Calculated properties

We ran r2SCAN+rVV10 on the (103) facet of BeHgS₂ (space group I4̄2d) and found that its specific surface energy is 0.71 J m-2.
We ran DFT-r2SCAN on the (112̄0) facet of HgS₂Sr (space group R3̄m) and found that its specific surface energy is 0.36 J m-2.
We ran DFT-r2SCAN on the (110) facet of kesterite Ag₂GeS₄Zn and found that its specific surface energy is 0.56 J m-2.
When the (011) facet of Au₂Se₄SiSr (space group C222₁) is calculated with r2SCAN+rVV10, the specific surface energy is 0.36 J m-2.
When the (110) surface of Ca3Al2Ge3O12 (space group Ia-3d) is calculated with DFT-r2SCAN (remark: may be polar), the specific surface energy is 1.97 J m-2.
We ran DFT-r2SCAN on the (110) surface of Be2PbSiP4 (space group I-4) and found that its specific surface energy is 0.90 J m-2.
When the (100) surface of HgCdO2 (space group C2/m) is calculated with r2SCAN+rVV10, the specific surface energy is 0.75 J m-2.
When the (011) facet of Hf₂NZn (space group Cmcm) is calculated with r2SCAN+rVV10, the specific surface energy is 2.30 J m-2.
We ran r2SCAN+rVV10 on the (121̄) facet of P₂Se₅ (space group P2₁/c) and found that its specific surface energy is 0.17 J m-2.
When the (010) facet of Mg₅Sn₂Sr (space group Immm) is calculated with DFT-r2SCAN, the specific surface energy is 0.58 J m-2.
When the (001) surface of Hf2NbAl (space group Cmcm) is calculated with DFT-r2SCAN, the specific surface energy is 2.07 J m-2.
We ran DFT-r2SCAN on the (10-12) surface of SrGa(BO3)F2 (space group P-62c) and found that its specific surface energy is 0.81 J m-2.